{"formula": "amorphous Si2N2O with 1.7 NH2, 3.4 OH and 3.4 NH per nm²", "case": "etch step (*NH)(*O)Si(OH)2 + H2O(g) + H2O(g) → (*O)Si(OH)3 + *NH2 + H2O(g) (H2O breaking the Si-N back bond, with a second H2O as the proton's relay; once the site has reacted with 1 H2O), at the Si that starts bonded to O at 1.62, O at 1.63, O at 1.66 and N at 1.71 Å, whose 1.71 Å bond breaks, 1.18 nm² cell", "xc": "HSE06-D3(BJ)//r2SCAN+rVV10", "remark": "one patch of a glass that a learned potential made; one site of one small amorphous model; the surface is metastable, as it has a lower form", "calculated initial thin-slab band gap including surface states [eV]": 5.05, "position of the slab's highest filled level prior to reaction, with the vacuum level set to zero [eV]": -5.99, "lowest unoccupied level of the slab relative to the vacuum level before reaction [eV]": -0.94}
{"formula": "O vacancy near the interface of nitrided SiO2 on 4H-SiC(11-20)", "case": "interface 1, depth 0.6 Å into a-SiO₂, 2 silicon neighbors", "xc": "HSE", "remark": "one site in one model; a metastable level; this method missed its lab check", "+2/+1 trap level above the valence band edge of 4H-SiC [eV]": 0.33, "+2/+1 charge-transition level with respect to the 4H-SiC CBM, positive below it [eV]": 2.80, "ε(+2/+1) − E_VBM, a-SiO₂ [eV]": 2.87, "depth of the (+2/+1) defect level below the conduction band edge of amorphous SiO₂ [eV]": 4.60, "+1/0 trap level above the valence band edge of 4H-SiC [eV]": 0.15, "+1/0 charge-transition level with respect to the 4H-SiC CBM, positive below it [eV]": 2.98}
{"formula": "clean W(110) surface", "case": "one impact of a neutral 25 eV Ne atom, θ = 0° from the surface normal, impact parameter b = 0.87 Å (W, top layer) and 0.84 Å (W, depth 2.1 Å), T_slab = 0 K, depth = 0 at the topmost host atom, negative above", "xc": "r2SCAN molecular dynamics", "remark": "one trajectory, not a mean", "E_kin of the projectile at 0.8 fs [eV]": 25.01, "E_kin of the projectile at 5 fs [eV]": 24.94, "E_kin of the projectile at 9.3 fs [eV]": 24.63, "E_kin of the projectile at 13.5 fs [eV]": 22.82, "E_kin of the projectile at 18.3 fs [eV]": 11.03, "E_kin of the projectile at 20.5 fs [eV]": 6.28}
{"formula": "Si-doped layered hexagonal ZnO with charge-compensating cation vacancies (Si on 2.08%, vacancies on 2.08% of cation sites), layers held flat", "case": "zero stress, one Zn₄₆SiO₄₈ special quasirandom structure (SQS)", "xc": "HSE06 on r2SCAN+rVV10 geometries", "remark": "this method missed its lab check", "calculated VBM–CBM gap (counting any defect levels) [eV]": 2.5}
{"formula": "gaseous CHCl3", "case": "name: trichloromethane", "xc": "binary-encounter-Bethe (BEB) theory on G0W0 levels//ωB97X-D3(BJ)", "remark": "not checked against measurements", "total ionization cross section at an incident electron energy of 12 eV [Å²]": 0.0412, "total ionization cross section at an incident electron energy of 15 eV [Å²]": 1.53, "total ionization cross section at an incident electron energy of 20 eV [Å²]": 4.36, "total ionization cross section at an incident electron energy of 30 eV [Å²]": 8.39, "total ionization cross section at an incident electron energy of 50 eV [Å²]": 11.7, "total ionization cross section at an incident electron energy of 70 eV [Å²]": 12.3}
{"formula": "amorphous In-Ga oxide (In:Ga = 1:1)", "case": "In atom (bonded to 5 O; 3.63 Å from the defect) at interstitial H (charge +1; as a hydroxyl; nearest metals Ga at 2.4 Å, In at 2.6 Å, In at 2.6 Å, In at 2.7 Å and In at 2.9 Å)", "xc": "r²SCAN", "remark": "not checked against measurements; a learned potential made the glass; without the cell's charged background, about 0.2 eV higher per unit of positive charge; with the core hole its sign may differ", "initial-state ΔBE(In 1s) vs. the In mean in the defect-free film [eV]": 0.23, "In 1s BE shift (initial state only, same atom, defective minus pristine) [eV]": 0.18}
{"formula": "amorphous In-Ga-Zn oxide (In:Ga:Zn = 1:1:4)", "case": "O atom (bonded to 4 Zn; 3.08 Å from the defect) at interstitial H (charge -1; as H on metal; nearest metals Zn at 1.6 Å, Ga at 2.2 Å, Ga at 2.6 Å, Ga at 3.0 Å and Zn at 3.1 Å)", "xc": "r²SCAN", "remark": "not checked against measurements; a learned potential made the glass; usually not the lowest form at this charge; includes a lasting rearrangement of the glass; without the cell's charged background, about 0.2 eV higher per unit of positive charge; with the core hole its sign may differ", "initial-state ΔBE(O 1s) vs. the O mean in the defect-free film [eV]": -0.12, "O 1s BE shift (initial state only, same atom, defective minus pristine) [eV]": -0.12}
{"formula": "amorphous gallium-zinc oxide (1:5 Ga:Zn)", "case": "Zn atom (with a share of the trapped electrons; neighbours O at 1.99, 2.00 and 2.19 Å; nearest metal Ga at 2.44 Å; 1.75 Å from the defect) at an O vacancy (charge 0; the missing O was bonded to 1 Ga and 3 Zn; nearest metals Ga at 1.6 Å, Zn at 1.7 Å, Zn at 2.6 Å, Zn at 2.8 Å and Ga at 3.2 Å)", "xc": "r²SCAN", "remark": "a learned potential made the glass", "excess s-electron population in the atomic sphere over that of the same atom in the absence of the defect": 0.08}
{"formula": "Ge-Ge scission by OH⁻(aq) (Ge model cluster: Ge(GeH₃)(OH)₂-GeH₃)", "case": "no further explicit waters, etchant at 1 mol/L, associative path", "xc": "ωB97M-V/C-PCM//B3LYP-D4", "remark": "this method missed its lab check; with so few waters the barrier may be far off; ωB97M-V's barriers for Ge and SiGe are far above those from measured etch rates", "Gibbs free energy barrier at 25 °C (largest rise from the reactants or any preceding minimum) [kJ mol⁻¹]": 40.2, "common logarithm of the transition-state theory (TST) rate per bond per second in 1 molar etchant at 25 °C": 5.8}
{"formula": "wurtzite GaN", "case": "Fe-on-Ga substitution adjacent to a Li interstitial (Fe_Ga–Liᵢ), charge 0, spin 2, about Cs symmetry, nucleus: Ga with 4 N at 1.91 to 1.97 Å, 3.19 Å from the atom with the most spin", "xc": "PBEsol on HSE06 geometries", "remark": "the isotropic part lacks core polarization", "A_iso(⁶⁹Ga) [MHz]": 13.7, "axial hyperfine coupling constant b of ⁶⁹Ga (with A∥ = a + 2b) [MHz]": 0.98}
{"formula": "the gas-phase oxidative addition RuH2(PF3)3 + SiH2Cl2 → RuH2(SiH2Cl)Cl(PF3)3", "xc": "transition-state theory with Eckart tunneling on PW6B95-D3(BJ)//ωB97X-D3(BJ)", "remark": "the same calculation in ωB97M-V missed its lab check on rates; overstated, as the saddle lies below the reactants; may be far slower at low pressure", "log10 rate constant (cm3 molecule-1 s-1, 100 °C, high-P limit)": -12.8, "log10 rate constant (cm3 molecule-1 s-1, 200 °C, high-P limit)": -13.6, "log10 rate constant (cm3 molecule-1 s-1, 300 °C, high-P limit)": -14.1, "log10 rate constant (cm3 molecule-1 s-1, 400 °C, high-P limit)": -14.4}
{"formula": "(2×2)-O/Ru(0001) (0.25 ML, hcp hollow)", "case": "surface Ru atom (bonded to 9 Ru, and to N of the adsorbate; 1.1 Å below the adsorbate-free surface's top heavy atom) beside intact adsorbed HNEtMe, adsorption density 0.99 nm⁻²", "xc": "PBEsol ΔSCF on r2SCAN+rVV10 geometries", "remark": "its lab check passed, but had no case like this", "binding energy of the Ru 3d5/2 photoemission line (zero at the Fermi level, calibrated using one measured line) [eV]": 279.72, "Ru 3d5/2 CLS relative to the substrate component [eV]": -0.27}